Calculated properties

Within HSE06, a Ge dangling bond (backed by two Ge and one Si) with added F near the interface of SiO2 on relaxed Si0.25Ge0.75(001) (within Si0.25Ge0.75, 0.5 Å from interface no. 2) (remark: one site in one model; shallow levels aren't counted; a lower structure may be missing) is found to have a charge state with the lowest formation energy at every Fermi level in the Si0.25Ge0.75 gap of 0.00 e.